[DFT-r2SCAN] bixbyite dysprosium oxide, Pd atom occupying a Dy lattice site, substitutional site 8a, coordination number 6 with O ligands, mean bond length at the site 2.28 Å (remark: the spin is unsure): number of unpaired spins in the +1 charge state (4f electrons not counted) = 0.0, number of unpaired spins in the 0 charge state (4f electrons not counted) = 1, number of unpaired spins in the -1 charge state (4f electrons not counted) = 2, number of unpaired spins in the -2 charge state (4f electrons not counted) = 1, number of unpaired spins in the -3 charge state (4f electrons not counted) = 0.0
[DFT-r2SCAN] WO₃ (tungsten trioxide) in No. 14, Er-for-W substitution (Er(W)): number of unpaired spins in the +1 charge state (4f electrons not counted) = 0.0, number of unpaired spins in the 0 charge state (4f electrons not counted) = 1, number of unpaired spins in the -1 charge state (4f electrons not counted) = 0.0, number of unpaired spins in the -3 charge state (4f electrons not counted) = 0.0